- Ba2MnAlS5 in Cmc21: HSE06 calculated electronic band gap 0.78 eV
- tetragonal Y₃MgAg₄ in P4/mmm, No. 123: r2SCAN average interband dielectric loss factor ε″ over the 800–2500 nm band 31
- monoclinic CsPt(HF₂)F₄ in C2, No. 5: r2SCAN energy above the convex hull 32 meV/atom, E_coh 3.52 eV atom⁻¹, mass density 4.94 g/cm3, formation energy E_f calculated with spin–orbit coupling (SOC) -1.979 eV atom⁻¹
- triclinic Mg₃Ti₄(PO₄)₆ in P1̄, No. 2: r2SCAN+U enthalpy of formation -2.90 eV atom⁻¹
- Y3ScC2Te2 in P3m1: HSE06 calculated electronic band gap 0.00 eV
- tetragonal Sr₈Sb₅Te in I4̄, No. 82: r2SCAN+rVV10 Fermi-level density of states g(E_F) in the presence of SOC 0.40 per eV per atom
- LaY3B24 in Pmmm: r2SCAN perceptual lightness L* 45, a* -5, colour coordinate b* -22, CIELAB chroma 23
- monoclinic AgPO₂F₂ in C2/c, No. 15: r2SCAN NN P–O separation 1.49 angstrom, NN P–F separation 1.54 angstrom, NN Ag–O separation 2.32 angstrom